Calculated properties

a mean-field microkinetic model on optB88-vdW//rev-vdW-DF2 (worse than guessing on published processes) run on Ru(chd)(CO)₃/CH₃CH₂OH thermal ALD process for Ru on Ru(0001), doses: 10 Pa for 2 s then 100 Pa for 10 s, with 5 s purges, chd: 1,3-cyclohexadiene (remark: this model missed its lab check; the model has no sink for the precursor's carbon, so any that stays limits growth; unlimited, CVD-like growth from an endless supply of gas, with solid C favoured) finished: net Ru growth per cycle (400 °C) = 17000 atoms/nm²